{"formula": "Ni2PtF8", "sg": "C2/m", "case": "(001) facet, 12.5 Å film", "xc": "GAM", "remark": "not the ground state", "largest spin moment on one atom [μB]": 1.659}
{"formula": "RuNi4Ga5", "sg": "P4/mmm", "xc": "DFT-r2SCAN", "density of states within about 0.2 eV of the Fermi level [states/eV per atom]": 0.463}
{"formula": "Pu2TaRh9", "sg": "P-3m1", "xc": "DFT-PBEsol", "remark": "doubtful: a missing or small moment may come from starting with too little spin, or none", "energy of formation [eV per atom]": -0.3}
{"formula": "YRh2Ga2", "sg": "P4/nmm", "case": "(100) surface, 4.2 Å film", "xc": "r2SCAN+SOC", "remark": "doubtful: it includes the strain energy of another functional's geometry", "surface energy [J/m²]": 1.4}
{"formula": "ScBiS3", "sg": "P2_1/m", "case": "substitutional P on the S site (PS) (next to 3 Bi), 1 in 24", "xc": "DFT (LDA)", "remark": "doubtful: it includes the strain energy of another functional's geometry", "substitution energy [eV]": 2.2}
{"formula": "η-Ti3N2", "sg": "R-3m", "case": "(11-20) facet, 8.9 Å film", "xc": "DFT (LDA)", "work function [eV]": 3.2}
{"formula": "Sr2FeReO6", "sg": "I4/m", "case": "(100) surface, 11.0 Å film", "xc": "r2SCAN+rVV10", "remark": "doubtful", "net moment [μB per atom]": 0.3}
{"formula": "Rh2NiGa3", "sg": "P4/mmm", "xc": "MACE-MPA-0 (machine-learned potential)", "bulk modulus [GPa]": 172}
{"formula": "Sr3IrC3P2N", "sg": "Pm", "xc": "N12", "theoretical band gap [eV]": 0.3}
{"formula": "V5Al4", "sg": "I4/mmm", "case": "(110) facet, 18.4 Å film", "xc": "DFT-HSE06", "theoretical band gap [eV]": 0.0}
{"formula": "MgV2O4", "sg": "I4_1/amd", "case": "substitutional Bi on the vanadium site (Bi_V), 1 in 8", "xc": "BEEF-vdW", "density of states within about 0.4 eV of the Fermi level [states/eV per atom]": 0.584, "spin polarisation near the Fermi level [%]": 9.88, "net spin moment of the cell [μB]": 1.945, "largest spin moment on one atom [μB]": 1.718}
{"formula": "AgZn4", "sg": "I4/m", "case": "(110) facet, 8.7 Å film", "xc": "SCAN+rVV10", "work function [eV]": 4.3}
{"formula": "CoPd2Pt2Ni4", "sg": "Imm2", "xc": "r2SCAN+rVV10", "net moment [μB per atom]": 0.7}
{"formula": "MnNiZn3Cd3", "sg": "Amm2", "xc": "DFT (LDA)", "net moment [μB per atom]": 0.4}
{"formula": "NbSn2S6", "sg": "C2/m", "case": "sheet, 1 layer", "xc": "r2SCAN+D3(BJ)", "work function [eV]": 5.8}
{"formula": "CdGa4Bi4S", "sg": "R3m", "case": "(010) facet, 8.9 Å film", "xc": "PET-OMAD-S (machine-learned potential)", "surface energy [J/m²]": 0.3}